First-principles data

Formula & Space group & Method & Volume per atom [Å³ per atom] \\
\hline
BaSrNI & R3m & DFT (PBE) & 30.0 \\